DFT results

[r²SCAN] YIn₂Sn (P4/mmm): volume = 25 Å³/atom
[r²SCAN] Cu64O (Fm-3m), no spin: volume = 11 Å³/atom